First-principles data

r²SCAN+rVV10 predicts that Bi1 Cs3 Se3 (space group P2_13, no. 198) has a band centre from the valence band top (filled shells, Se 4p) of -0.79 eV. r²SCAN gives Cs2AgPbF6 (space group Fm-3m) a reflectance (450 nm) of 2 %, a reflectance (550 nm) of 0.0 %, a reflectance (633 nm) of 3 % and a reflectance (650 nm) of 7 %.